Computed values

Formula, Space group, System, Theory, Remark, Result
reaction Ru(acac)2(CO)2* + H* → Ru(acac)(CO)2* + Hacac* on Ru(0001) precovered with 7.5 H per nm², -, "1.59 nm² cell, Hacac: acetylacetone (enol), acac: acetylacetonate", RPBE//rev-vdW-DF2, "only an estimate, as no saddle converged", activation barrier from reactants adsorbed at infinite separation 1.70 eV
Si0.5Ge0.5(100)-(2×1):H (one H per dimer atom), -, "etch step (*GeH)(*Si)2SiH + HCl(g) → (*Si)2SiHCl + *GeH2 (HCl breaking the Si-Ge dimer bond), Si site with initial bond lengths Si–H 1.49 Å, Si–Si 2.35 and 2.36 Å, Si–Ge 2.46 Å, cleavage of the 2.46 Å bond, 1.22 nm² surface cell", r2SCAN+rVV10, "its k-points omit Γ, so the gap may be too wide; one random arrangement of the alloy", "pre-reaction highest occupied energy level of the slab with respect to vacuum -5.06 eV; energy of the lowest unoccupied state of the initial slab, referenced to vacuum -3.38 eV; E_HOMO − E_vac of the slab (after the step, any gaseous product desorbed) -5.23 eV; E_LUMO of the reacted slab (E_vac = 0, any gas product removed) -3.50 eV"
splitting of CH3N(CH3)CHCH2* into N(CH3)2* and CH2CH* on the NiAl(100) surface with aluminum as the outermost layer, -, -, harmonic transition-state theory on r2SCAN+rVV10//rev-vdW-DF2, the same calculation in rev-vdW-DF2 missed its lab check on barriers, "log₁₀ of the forward rate constant k_f (s⁻¹) at 200 °C 4.1; log₁₀ of the forward rate constant k_f (s⁻¹) at 300 °C 5.9; log₁₀ of the forward rate constant k_f (s⁻¹) at 400 °C 7.2; log10 k_b (s⁻¹ per site, unit coverages) at 300 °C -0.4; log10 of the reaction probability per gas-surface collision at 300 °C 0.0"
cleavage of the Si–O bond by HF in water for the Si(OH)3-OSi(OH)3 cluster model of SiO2, -, "1 extra explicit H2O, 1 M etchant, associative mechanism", ωB97M-V/SMD//B3LYP-D4, this method missed its lab check, "effective activation Gibbs energy at 25 °C (maximum rise above the lowest preceding minimum, reactants included) 65.9 kJ/mol; per-bond log10 TST rate (rate in s⁻¹) for 1 M etchant at T = 25 °C 1.2; base-10 logarithm of the second-order rate constant per bond in L/(mol·s) from the Eyring equation at 25 °C and infinite dilution 1.2"
"third transition state in the aqueous cleavage of the In-O bond of InF2(H2O)-OIn(OH)2(H2O) (a cluster model of In2O3) by H2O2, with the O-O bond of H2O2 kept intact", -, "3 further explicit waters, etchant at 1 mol/L, a path on which the metal first binds the new group; at this point: In-O breaks", ωB97M-V/SMD//B3LYP-D4, a structure keeps a stray imaginary mode, In-O Wiberg bond order (bond to the leaving group) 0.06; net atomic charge of the indium centre from intrinsic atomic orbitals 1.63 e; IAO partial charge of the leaving oxygen atom -0.90 e
clean cubic TaN(100) in a distorted geometry, -, "intact adsorbed MgCp2, adsorbate coverage of 0.65 per nm²", r2SCAN on r2SCAN+rVV10 geometries, "the thin slab distorts; the surface is metastable, as it has a lower form; partly dissociated, with a bond stretched by over 18%", Φ (with adsorbate) 3.07 eV
"thermal ALD of IrAl on Al/Ir-terminated IrAl(110) from IrCp(CO)2, then Al(C2H5)3", -, "doses: 10 Pa for 2 s then 100 Pa for 10 s, with 5 s purges", a mean-field microkinetic model on rev-vdW-DF2 (worse than guessing on published processes), "this model missed its lab check; the model has no sink for the precursor's carbon, so any that stays limits growth; no growth of IrAl, with solid C favoured; that may be false, as this functional puts deposition too far uphill", net per-cycle Al growth at 200 °C 0.026 atoms/nm²; net per-cycle Ir growth at 200 °C 0.00 atoms/nm²; net per-cycle Al growth at 300 °C 0.0056 atoms/nm²; net per-cycle Ir growth at 300 °C 0.00 atoms/nm²
Ni2Al3, P-3m1, "Bi migration by the vacancy mechanism, starting from Bi on Ni's site and a vacancy of Ni, whose lowest pair has Bi moved to Al's site", optB86b-vdW on r2SCAN geometries, not checked against measurements; the host rearranges differently round the pair and the lone vacancy, "E_b(solute–vacancy), with E_b > 0 for attraction 1.99 eV"
monoclinic ZrO2, P21/c, "Ga on Zr's site next to Ta on Zr's site, charge 0, atom: O with 1 Ga at 2.02 Å, 1 Ta at 2.05 Å and 1 Zr at 2.13 Å, 2.0 Å from the defect", r2SCAN ΔSCF, such values missed their lab check, "O 1s core-level shift relative to the same site in the perfect crystal 0.12 eV; O 1s binding energy minus its site-averaged value in the defect-free lattice -0.10 eV; O 1s BE shift due to initial-state effects, relative to the same lattice site in the pristine bulk 0.22 eV; final-state relaxation contribution to the O 1s BE shift from the perfect-lattice value at the same site -0.10 eV"
amorphous In-Ga-Zn oxide (In:Ga:Zn = 2:1:1), -, "Zn atom (neighbours O at 1.90, 1.92, 2.04 and 2.20 Å; nearest metal Zn at 2.90 Å; 3.39 Å from the defect) at an O vacancy (charge +2; the missing O was bonded to 1 In, 2 Ga and 1 Zn; nearest metals Ga at 2.1 Å, Ga at 2.3 Å, In at 2.7 Å, Ga at 3.0 Å and Zn at 3.0 Å)", LAK ΔSCF on r2SCAN geometries, "not checked against measurements; a learned potential made the glass; includes a lasting rearrangement of the glass; without the cell's charged background, about 0.2 eV higher per unit of positive charge", Zn 2p core-level binding energy shift relative to the Zn average in the defect-free film 0.43 eV
gas-phase dissociation GaCpCl2 → GaCpCl + Cl, -, -, CCSD(T)//ωB97X-D3(BJ), not checked against measurements, bond dissociation energy D_0 4.15 eV
(10-10) surface of AlN with one OH bonded to each outermost aluminum atom and one H to each outermost nitrogen atom, -, "etch step *Al + *NH2 + HBr(g) → *Al-Br + NH3(g) (HBr turning NH2 into NH3; once the site has reacted with 1 HBr), in-plane cell area of 0.93 nm²", r2SCAN+rVV10, "the surface is metastable, as it has a lower form", "pre-reaction highest occupied energy level of the slab with respect to vacuum -6.90 eV; energy of the lowest unoccupied state of the initial slab, referenced to vacuum -2.33 eV; E_HOMO − E_vac of the slab (after the step, any gaseous product desorbed) -6.68 eV; E_LUMO of the reacted slab (E_vac = 0, any gas product removed) -2.29 eV"
V_N+H near the h-BN/1L-WSe2 interface, -, 1.9 Å into the h-BN from interface 1, HISS, one site in one model; includes a wider rearrangement of the stack; its depth differs with its charge; not checked against measurements, "E_pass with H2 molecules, E_F at midgap of monolayer WSe2, negative means exothermic -0.80 eV"
SiHI2 on Si-terminated CoSi2(111) with 1.3 iPr-amd nm⁻² preadsorbed, -, "1.49 nm² cell, iPr-amd: N,N'-diisopropylacetamidinate", r2SCAN+rVV10//rev-vdW-DF2, the same calculation in rev-vdW-DF2 missed its lab check on clean surfaces, "formation energy relative to HI(g), SiH4(g) and H2(g) -2.51 eV"
α-cristobalite SiO2(101) with 4.9 single silanols per nm², -, "etch step (*O)SiCl3 + HCl(g) + H2O(g) → *OH + H2O(g) + SiCl4(g) (HCl breaking the last Si-O back bond, with H2O as the proton's relay; once the site has reacted with 2 HCl), 1.63 nm² cell", r2SCAN+rVV10, the saddle covers only a later part of the step; the saddle covers only part of the step, "zero-point energy difference, transition state minus isolated reactants 0.23 eV"
corundum (Al2O3), -, "(Mg_Al–N_O) defect complex, charge 0, spin 1, about C1 symmetry, nucleus: Mg with 5 O at 1.90 to 2.13 Å and 1 N at 2.30 Å, part of the defect, 2.3 Å from the atom with the most spin", DD-PBE0 on HSE06 geometries, the isotropic part lacks core polarization, ²⁵Mg isotropic hyperfine coupling constant 0.86 MHz; ²⁵Mg axial hyperfine parameter b (A∥ = a + 2b) -0.61 MHz